{"compound": "1L-Ga2O3 (α-In2Se3 type)", "system": "coherent P → −P switching at fixed lattice parameters, from the state with the 4-fold metal below and 6-fold above, s the all-atom path length", "method": "r2SCAN+rVV10", "remark": "not checked against measurements", "height of the middle anion above the metals' mean at s = 0.26 Å [Å]": 0.24, "height of the middle anion above the metals' mean at s = 0.52 Å [Å]": 0.22, "height of the middle anion above the metals' mean at s = 0.79 Å [Å]": 0.19, "height of the middle anion above the metals' mean at s = 1.06 Å [Å]": 0.14, "height of the middle anion above the metals' mean at s = 1.32 Å [Å]": 0.10, "height of the middle anion above the metals' mean at s = 1.62 Å [Å]": 0.04}